DFT results

Task: estimate the HSE06 result for amorphous Y0.39Si0.37Sr0.24O1.565 (remark: a learned potential made the glass).
Answer: calculated band gap including tail states 5.284 eV

Q: What does r2SCAN+rVV10 give for amorphous B0.7N0.3 (2.633 g/cm3) (remark: a learned potential made the glass)?
A: The isochoric specific heat capacity from harmonic phonons at 100 K is 0.134 J g⁻¹ K⁻¹, the isochoric specific heat capacity from harmonic phonons at 150 K is 0.323 J g⁻¹ K⁻¹, the isochoric specific heat capacity from harmonic phonons at 200 K is 0.541 J g⁻¹ K⁻¹, the isochoric specific heat capacity from harmonic phonons at 250 K is 0.757 J g⁻¹ K⁻¹, the isochoric specific heat capacity from harmonic phonons at 300 K is 0.952 J g⁻¹ K⁻¹ and the isochoric specific heat capacity from harmonic phonons at 400 K is 1.26 J g⁻¹ K⁻¹.

Q: What does r2SCAN+rVV10 give for amorphous B0.38C0.31N0.2H0.11 (3.148 g/cm3) (remark: a learned potential made the glass; the glass is under strong stress; this method failed its lab check; its conductivities tend to be low)?
A: The 100 K thermal conductivity by the Allen-Feldman (AF) method is 0.474 W m-1 K-1, the 150 K thermal conductivity by the Allen-Feldman (AF) method is 0.926 W m-1 K-1, the 200 K thermal conductivity by the Allen-Feldman (AF) method is 1.38 W m-1 K-1, the 250 K thermal conductivity by the Allen-Feldman (AF) method is 1.79 W m-1 K-1, the 400 K thermal conductivity by the Allen-Feldman (AF) method is 2.66 W m-1 K-1 and the 500 K thermal conductivity by the Allen-Feldman (AF) method is 3.00 W m-1 K-1.

Task: estimate the r2SCAN+rVV10 result for amorphous Ta0.7Si0.12Zr0.12Ti0.06O2.35 (remark: a learned potential made the glass).
Answer: mass density ρ_m 6.486 g cm⁻³, Young modulus 90.795 GPa, average cation CN 5.533, mean bond distance 1.948 Å and formation energy per atom -3.088 eV/atom

Task: estimate the r2SCAN+rVV10 result for amorphous Ge36S50Se14 (remark: a learned potential made the glass).
Answer: dens. 3.24 g cm⁻³

Task: estimate the r2SCAN+rVV10 result for amorphous Al0.71P0.29O1.79 (remark: a learned potential made the glass).
Answer: average Born effective charge of Al 2.81 e, average Born effective charge of O -1.68 e and average Born effective charge of P 3.51 e

Task: estimate the r2SCAN+rVV10 result for amorphous Hf0.45Mg0.39Zr0.16OxNy (N/(N+O) = 0.07) (remark: a learned potential made the glass).
Answer: mass density ρ_m 6.845 g cm⁻³, Young modulus 140.610 GPa, average cation CN 5.686, mean bond distance 2.083 Å and formation energy per atom -3.316 eV/atom

Task: estimate the r2SCAN+rVV10 result for amorphous As0.2Se0.4S0.4 (remark: a learned potential made the glass).
Answer: dens. 3.47 g cm⁻³